First-principles data

LuIr2B2 in I4/mmm, wavelength: 633, thickness: 10 by PBEsol => lowest plasma energy ħω_p over all polarisations 4.81 eV, ratio of the second-largest to the largest principal plasma energy 0.72, reflectivity at 633 nm 42 %, plasmonic FOM (−Re ε/Im ε) at 633 nm 0.00, CIELAB lightness 72, a* (CIE 1976 L*a*b*) 1
Ba2PtCu in P63/mmc, wavelength: 633, thickness: 10 by PBEsol => lowest plasma energy ħω_p over all polarisations 3.04 eV, reflectivity at 633 nm 39 %, plasmonic FOM (−Re ε/Im ε) at 633 nm 0.00, CIELAB lightness 69, a* (CIE 1976 L*a*b*) 5, CIELAB b* -3